Computed values

* VS3 in P1: r²SCAN maximum local magnetic moment 1.55 Bohr magnetons, μ0M 0.00 T
* hexagonal Dy2Fe12As7 in P-6, No. 174: r²SCAN (remark: 4f moments left out; the magnetic order is undecided) maximum local magnetic moment 3.11 Bohr magnetons, μ0M 0.00 T, spin polarization ratio at the Fermi energy (absolute value) 0.00 %, energy of the lowest non-ferromagnetic order relative to the ferromagnetic state -40 meV per magnetic atom
* TaMn2B4 in Immm: r²SCAN maximum local magnetic moment 2.36 Bohr magnetons, μ0M 0.88 T, spin polarization ratio at the Fermi energy (absolute value) 19 %, energy of the lowest non-ferromagnetic order relative to the ferromagnetic state 61 meV per magnetic atom
* monoclinic CsMnGaF7 in C2, No. 5: r2SCANh maximum local magnetic moment 3.27 Bohr magnetons, μ0M 0.31 T
* orthorhombic MnPt5 in Cmmm, No. 65: r²SCAN (remark: the magnetic order is undecided) maximum local magnetic moment 4.10 Bohr magnetons, μ0M 0.66 T, spin polarization ratio at the Fermi energy (absolute value) 23 %, energy of the lowest non-ferromagnetic order relative to the ferromagnetic state 3 meV per magnetic atom
* hexagonal LiMn2Te3 in P6_322, No. 182: r²SCAN maximum local magnetic moment 4.40 Bohr magnetons, μ0M 0.73 T, spin polarization ratio at the Fermi energy (absolute value) 99 %, energy of the lowest non-ferromagnetic order relative to the ferromagnetic state 8 meV per magnetic atom
* monoclinic MnV5O12 in C2/m, No. 12: r2SCAN+U maximum local magnetic moment 3.76 Bohr magnetons, μ0M 0.45 T, energy of the lowest non-ferromagnetic order relative to the ferromagnetic state 6 meV per magnetic atom
* tetragonal ScCoBC in P4/nmm, No. 129: GGA-PBEsol (remark: the magnetic order is undecided) maximum local magnetic moment 0.53 Bohr magnetons, μ0M 0.00 T, spin polarization ratio at the Fermi energy (absolute value) 0.00 %, energy of the lowest non-ferromagnetic order relative to the ferromagnetic state -1 meV per magnetic atom
* orthorhombic perovskite CaCoO3: r²SCAN maximum local magnetic moment 2.06 Bohr magnetons, μ0M 0.00 T, spin polarization ratio at the Fermi energy (absolute value) 0.00 %, energy of the lowest non-ferromagnetic order relative to the ferromagnetic state -16 meV per magnetic atom
* orthorhombic BaMo3S6 in Amm2, No. 38: r²SCAN (remark: the magnetic order is undecided) maximum local magnetic moment 0.49 Bohr magnetons, μ0M 0.10 T
* cubic YTi3O6 in Ia-3, No. 206: r2SCAN+U maximum local magnetic moment 0.69 Bohr magnetons, μ0M 0.00 T, energy of the lowest non-ferromagnetic order relative to the ferromagnetic state -25 meV per magnetic atom
* orthorhombic CaScGe in Pnma, No. 62: r²SCAN maximum local magnetic moment 0.42 Bohr magnetons, μ0M 0.16 T, spin polarization ratio at the Fermi energy (absolute value) 100 %, energy of the lowest non-ferromagnetic order relative to the ferromagnetic state 21 meV per magnetic atom